DFT results

* PbAl2Se4O12 (space group P1): r²SCAN formation energy per atom -1.56 eV per atom
* Au3Pd12Cr (space group P4/mmm): r²SCAN formation energy per atom -0.08 eV per atom
* Al7Cu2Sc3 (space group R-3m): r²SCAN formation energy per atom -0.46 eV per atom
* GdCeSi2I2 (space group P3m1): r2SCAN+rVV10 formation energy per atom -1.17 eV per atom